cubic Cu (Fm-3m, No. 225), freestanding [100]-oriented nanowire, 0.92 nm in diameter,, 21-atom repeat unit / RPBE on rescaled r²SCAN geometries (remark: not checked against measurements) / E − E_bulk per atom at 0 K: 0.446 eV per atom / energy relative to bulk, normalised to the nominal surface area (T = 0 K): 1.37 J m-2
cubic ScAl3 (Pm-3m, No. 221), freestanding [111]-oriented nanowire, 0.46 nm in diameter,, 7-atom Al5Sc2 repeat unit / r2SCAN (remark: not checked against measurements; partly reconstructed from the ideal cut; magnetic here, unlike the bulk, perhaps spuriously) / per-atom excess energy E_exc vs. bulk (0 K, extra atoms vs. Sc metal): 1.578 eV per atom / excess energy per unit nominal surface area at 0 K with metallic scandium as the reference for surplus atoms: 1.72 J m-2
cubic RuSi (Pm-3m, No. 221), freestanding [110]-oriented nanowire, 0.55 nm in diameter,, 8-atom Ru4Si4 repeat unit / RPBE on rescaled r²SCAN geometries (remark: not checked against measurements) / E − E_bulk per atom at 0 K: 1.308 eV per atom / energy relative to bulk, normalised to the nominal surface area (T = 0 K): 2.29 J m-2
cubic AlCo (Pm-3m, No. 221), freestanding [110]-oriented nanowire, 0.93 nm in diameter,, 24-atom Al12Co12 repeat unit / PBEsol (remark: not checked against measurements) / E − E_bulk per atom at 0 K: 0.885 eV per atom / energy relative to bulk, normalised to the nominal surface area (T = 0 K): 2.92 J m-2
cubic ZrN (Fm-3m, No. 225), freestanding [110]-oriented nanowire, 0.43 nm in diameter,, 4-atom Zr2N2 repeat unit / PBEsol on rescaled r²SCAN geometries (remark: not checked against measurements) / E − E_bulk per atom at 0 K: 1.816 eV per atom / energy relative to bulk, normalised to the nominal surface area (T = 0 K): 2.67 J m-2
Mo (Im-3m), free-standing 0.89 nm thick (110) film, 4 atomic layers / RPBE on rescaled r²SCAN geometries (remark: not checked against measurements) / E − E_bulk per atom at 0 K: 0.591 eV per atom / energy relative to bulk, normalised to the nominal surface area (T = 0 K): 2.66 J m-2
orthorhombic NiSi (Pnma, No. 62), freestanding [001]-oriented nanowire, 0.57 nm in diameter,, 12-atom Ni6Si6 repeat unit / RPBE on rescaled r²SCAN geometries (remark: not checked against measurements; partly reconstructed from the ideal cut) / E − E_bulk per atom at 0 K: 0.933 eV per atom / energy relative to bulk, normalised to the nominal surface area (T = 0 K): 1.74 J m-2
cubic Au (Fm-3m, No. 225), freestanding 0.71 nm thick membrane with (111) surface orientation, made, thickness of 3 atomic planes / RPBE on rescaled r²SCAN geometries (remark: not checked against measurements) / E − E_bulk per atom at 0 K: 0.168 eV per atom / energy relative to bulk, normalised to the nominal surface area (T = 0 K): 0.53 J m-2